[PET-OMat, Reuss's bound at 300 K (on a structure that the potential relaxed and DFT didn't)] tetragonal lutetium ruthenium silicide (LuRu2Si2) (space group I4/mmm): bulk modulus in the Reuss approximation at 300 K computed with a machine-learned force field = 154 GPa
[DFT (PBEsol)] hexagonal CaLaHg4 intermetallic (space group P6/mmm): net magnetization = 0.0 Bohr magnetons per atom
[the Wannier-Mott model (on r2SCAN's masses and permittivity)] orthorhombic strontium magnesium arsenide (Sr2MgAs2) (space group Cmc2_1): effective Bohr radius of the Mott-Wannier exciton = 26.2 Å, Wannier–Mott exciton Rydberg energy Ry* = 0.037 eV
[r2SCAN+rVV10] NaSrSn2P2 (space group P4mm): total solar absorptance of a smooth, flat surface = 57 %, negative of the ratio of the real to the imaginary part of the permittivity at 633 nm = 0.00, optical reflectivity at a wavelength of 633 nm = 37 %, visible light transmittance of a film 10 nm thick = 46 %, polarization contrast in reflectance at 633 nm = 18 points, principal plasma energy ratio ħω_p,mid/ħω_p,max = 1